compound	space group	method	result
BaSb₂As	C2/m, no. 12	r²SCAN+rVV10	principal component of the electric field gradient at the barium site 3.25 ×10²¹ V/m²; quadrupole asymmetry parameter for barium 0.95; Ba quadrupolar coupling magnitude 18.5 MHz; highest Ba NQR frequency 10.6 MHz; principal component of the electric field gradient at the antimony site -45.3 ×10²¹ V/m²; quadrupole asymmetry parameter for antimony 0.44
RbCdIn2Cl5	I4/mcm	r²SCAN+rVV10	principal component of the electric field gradient at the indium site 3.71 ×10²¹ V/m²; quadrupole asymmetry parameter for indium 0.74; In quadrupolar coupling magnitude 69.3 MHz; highest In NQR frequency 11.0 MHz
C12H11ClN4O	P-1	r²SCAN+rVV10	principal component of the electric field gradient at the oxygen site -18.3 ×10²¹ V/m²; quadrupole asymmetry parameter for oxygen 0.30; O quadrupolar coupling magnitude 11.3 MHz; highest O NQR frequency 3.33 MHz; principal component of the electric field gradient at the chlorine site 35.0 ×10²¹ V/m²; quadrupole asymmetry parameter for chlorine 0.30
InSAt	P21/c	r²SCAN+rVV10	principal component of the electric field gradient at the indium site 7.52 ×10²¹ V/m²; quadrupole asymmetry parameter for indium 0.38; In quadrupolar coupling magnitude 140 MHz; highest In NQR frequency 23.1 MHz; principal component of the electric field gradient at the sulfur site -7.01 ×10²¹ V/m²; quadrupole asymmetry parameter for sulfur 0.60
Ga₃Ta₄Hf₂C₃	C2/c, no. 15	DFT (r2SCAN)	principal component of the electric field gradient at the hafnium site 5.37 ×10²¹ V/m²; quadrupole asymmetry parameter for hafnium 0.47; Hf quadrupolar coupling magnitude 438 MHz; highest Hf NQR frequency 91.6 MHz
Chevrel-phase Mo₃S₄	-	DFT (r2SCAN)	principal component of the electric field gradient at the molybdenum site -2.61 ×10²¹ V/m²; quadrupole asymmetry parameter for molybdenum 0.71; Mo quadrupolar coupling magnitude 1.39 MHz; highest Mo NQR frequency 0.386 MHz
Sr3CuAu3	C2/m	DFT (r2SCAN)	principal component of the electric field gradient at the copper site 4.96 ×10²¹ V/m²; quadrupole asymmetry parameter for copper 0.07; Cu quadrupolar coupling magnitude 26.4 MHz; highest Cu NQR frequency 13.2 MHz
CuCo₂FeN	P4/mmm, no. 123	DFT (r2SCAN)	principal component of the electric field gradient at the copper site -0.17 ×10²¹ V/m²; quadrupole asymmetry parameter for copper 0.00; Cu quadrupolar coupling magnitude 0.889 MHz; highest Cu NQR frequency 0.445 MHz; principal component of the electric field gradient at the nitrogen site -0.03 ×10²¹ V/m²
C₂₀H₂₆N₄NiO₈	P1̄, no. 2	r²SCAN+rVV10	principal component of the electric field gradient at the nickel site -19.9 ×10²¹ V/m²; quadrupole asymmetry parameter for nickel 0.32; Ni quadrupolar coupling magnitude 77.8 MHz; highest Ni NQR frequency 39.5 MHz
Cr₂AlAg₂S₆	C2/m, no. 12	DFT (r2SCAN)	principal component of the electric field gradient at the silver site -21.2 ×10²¹ V/m²; quadrupole asymmetry parameter for silver 0.00; principal component of the electric field gradient at the aluminum site 0.52 ×10²¹ V/m²; quadrupole asymmetry parameter for aluminum 0.17; Al quadrupolar coupling magnitude 1.83 MHz; highest Al NQR frequency 0.545 MHz
Zn₈Rh₄Sr	I4/mmm, no. 139	DFT (r2SCAN)	principal component of the electric field gradient at the strontium site 4.72 ×10²¹ V/m²; quadrupole asymmetry parameter for strontium 0.00; Sr quadrupolar coupling magnitude 34.8 MHz; highest Sr NQR frequency 5.80 MHz; principal component of the electric field gradient at the rhodium site -12.6 ×10²¹ V/m²; quadrupole asymmetry parameter for rhodium 0.23
Mn₄Sr₃Ge₄	I4̄3m, no. 217	DFT (r2SCAN)	principal component of the electric field gradient at the strontium site -9.07 ×10²¹ V/m²; quadrupole asymmetry parameter for strontium 0.05; Sr quadrupolar coupling magnitude 66.9 MHz; highest Sr NQR frequency 11.1 MHz; principal component of the electric field gradient at the manganese site -2.59 ×10²¹ V/m²; quadrupole asymmetry parameter for manganese 0.93
BaZn3Sb3	P63/m	r²SCAN+rVV10	principal component of the electric field gradient at the barium site -5.39 ×10²¹ V/m²; quadrupole asymmetry parameter for barium 0.00; Ba quadrupolar coupling magnitude 30.8 MHz; highest Ba NQR frequency 15.4 MHz; principal component of the electric field gradient at the zinc site 2.36 ×10²¹ V/m²; quadrupole asymmetry parameter for zinc 0.49
Ir₅Y₂GeB₂	P4/mbm, no. 127	DFT (r2SCAN)	principal component of the electric field gradient at the yttrium site -5.44 ×10²¹ V/m²; quadrupole asymmetry parameter for yttrium 0.37; principal component of the electric field gradient at the germanium site 5.13 ×10²¹ V/m²; quadrupole asymmetry parameter for germanium 0.00; Ge quadrupolar coupling magnitude 24.3 MHz; highest Ge NQR frequency 4.05 MHz
YPbCsI₆	P312, no. 149	r²SCAN+rVV10	principal component of the electric field gradient at the cesium site -0.37 ×10²¹ V/m²; quadrupole asymmetry parameter for cesium 0.00; Cs quadrupolar coupling magnitude 0.031 MHz; highest Cs NQR frequency 0.007 MHz; principal component of the electric field gradient at the lead site -1.02 ×10²¹ V/m²; quadrupole asymmetry parameter for lead 0.00
BiCd₂O₆As	Cmc2₁, no. 36	DFT (r2SCAN)	principal component of the electric field gradient at the arsenic site -1.60 ×10²¹ V/m²; quadrupole asymmetry parameter for arsenic 0.96; As quadrupolar coupling magnitude 12.0 MHz; highest As NQR frequency 6.88 MHz
Cd₂TlRb₂F₇	I4/mmm, no. 139	DFT (r2SCAN)	principal component of the electric field gradient at the cadmium site -1.81 ×10²¹ V/m²; quadrupole asymmetry parameter for cadmium 0.00
ScB₉N	R3̄m, no. 166	DFT (r2SCAN)	principal component of the electric field gradient at the scandium site -1.77 ×10²¹ V/m²; quadrupole asymmetry parameter for scandium 0.00; Sc quadrupolar coupling magnitude 9.39 MHz; highest Sc NQR frequency 2.01 MHz; principal component of the electric field gradient at the nitrogen site -4.68 ×10²¹ V/m²; quadrupole asymmetry parameter for nitrogen 0.00
IrSnSe₃	P2₁/m, no. 11	r²SCAN+rVV10	principal component of the electric field gradient at the tin site -4.36 ×10²¹ V/m²; quadrupole asymmetry parameter for tin 0.47
La4IrGa12	Im-3m	DFT (r2SCAN)	principal component of the electric field gradient at the lanthanum site 6.27 ×10²¹ V/m²; quadrupole asymmetry parameter for lanthanum 0.00; La quadrupolar coupling magnitude 31.2 MHz; highest La NQR frequency 6.69 MHz; principal component of the electric field gradient at the iridium site 0.00 ×10²¹ V/m²
SnMnLi₂S₄	Pna2₁, no. 33	DFT (r2SCAN)	principal component of the electric field gradient at the manganese site -0.83 ×10²¹ V/m²; quadrupole asymmetry parameter for manganese 0.25; Mn quadrupolar coupling magnitude 6.63 MHz; highest Mn NQR frequency 1.96 MHz; principal component of the electric field gradient at the tin site 0.88 ×10²¹ V/m²; quadrupole asymmetry parameter for tin 0.39
Mg₂ScLa₃	Cmmm, no. 65	DFT (r2SCAN)	principal component of the electric field gradient at the scandium site 1.87 ×10²¹ V/m²; quadrupole asymmetry parameter for scandium 0.18; Sc quadrupolar coupling magnitude 9.92 MHz; highest Sc NQR frequency 2.12 MHz
AlTi₈C₄	I4/m, no. 87	DFT (r2SCAN)	principal component of the electric field gradient at the aluminum site 0.79 ×10²¹ V/m²; quadrupole asymmetry parameter for aluminum 0.00; Al quadrupolar coupling magnitude 2.79 MHz; highest Al NQR frequency 0.838 MHz; principal component of the electric field gradient at the carbon site 0.51 ×10²¹ V/m²; quadrupole asymmetry parameter for carbon 0.22
CsYSeS	P63mc	r²SCAN+rVV10	principal component of the electric field gradient at the selenium site 0.39 ×10²¹ V/m²; quadrupole asymmetry parameter for selenium 0.00; principal component of the electric field gradient at the sulfur site -0.56 ×10²¹ V/m²; quadrupole asymmetry parameter for sulfur 0.00; S quadrupolar coupling magnitude 0.943 MHz; highest S NQR frequency 0.472 MHz